Simulation summary

crystal; symmetry; case; functional; result
cinnabar-type HgTe; -; (0001) plane strained biaxially by -0.5%; SevenNet-0 (machine-learned potential); "strain energy per atom 0.127 meV atom⁻¹; half-trace of the in-plane stress tensor (compression negative) -0.123 GPa"
rock-salt LuBi; Fm3̄m; under uniaxial strain of -0.8% in the [111] direction; MACE-MPA-0 (machine-learned potential); "strain energy per atom 0.307 meV atom⁻¹; tension-positive uniaxial stress -0.414 GPa"
trigonal ordered GeS₁.₇₅Se₀.₂₅; P3m1; +3% biaxial (0001) strain at constant perpendicular cell length; MACE-MPA-0+D3(BJ) (machine-learned potential); "strain energy per atom 20.82 meV atom⁻¹; half-trace of the in-plane stress tensor (compression negative) 5.072 GPa"
pre-perovskite PbTiO3; I4/m; +1.5% biaxial strain in the (001) plane; PBEsol; "strain energy per atom 1.268 meV atom⁻¹; half-trace of the in-plane stress tensor (compression negative) 1.235 GPa"